DFT results

[PET-OMat-S (machine-learned potential)] CuAgNi2 (space group Fm-3m): C11 = 144.7 GPa, C12 = 149.7 GPa, C44 = 83.58 GPa
[PET-OMat-S (machine-learned potential)] NiPd2Si6 (space group I4/mmm): C11 = 159.4 GPa, C12 = 103.0 GPa, C13 = 119.5 GPa, C33 = 146.3 GPa, C44 = -2.78 GPa
[SevenNet-l3i5+D3(BJ) (machine-learned potential)] ScB2AlN4 (space group P-42m): C11 = 301.1 GPa, C12 = 184.3 GPa, C13 = 167.9 GPa, C33 = 369.3 GPa, C44 = -10.95 GPa
[PET-MAD-S 1.6 (machine-learned potential)] AlLiPI (space group P63mc): C11 = 25.64 GPa, C12 = 37.73 GPa, C13 = 6.22 GPa, C33 = 43.84 GPa, C44 = 3.99 GPa